{"compound": "IrTeSe", "space_group": "P3m1", "method": "optB86b-vdW", "ΔE_f [eV/atom]": -0.22}
{"compound": "delafossite silver ferrite", "space_group": "R-3m", "method": "r²SCAN", "ΔE_f [eV/atom]": -1.12}
{"compound": "In3Hf2CCl2", "space_group": "P-3m1", "method": "r²SCAN+rVV10", "ΔE_f [eV/atom]": -1.02}
{"compound": "defect chalcopyrite cadmium thiogallate", "space_group": "I-4", "method": "r²SCAN", "ΔE_f [eV/atom]": -0.85}
{"compound": "ordered Ta0.5Nb0.5OCl2", "space_group": "P-1", "method": "r²SCAN+rVV10", "ΔE_f [eV/atom]": -2.14}
{"compound": "AlZn2CuS4", "space_group": "I-42m", "method": "HSE", "ΔE_f [eV/atom]": -0.98}
{"compound": "LuAP", "space_group": "R3c", "method": "r²SCAN", "ΔE_f [eV/atom]": -3.56}
{"compound": "Na2CO3", "space_group": "Cc", "method": "PBE0", "ΔE_f [eV/atom]": -1.80, "lab value": "Na2CO3 (C2/m): formation enthalpy -1.954 eV/atom (298 K)"}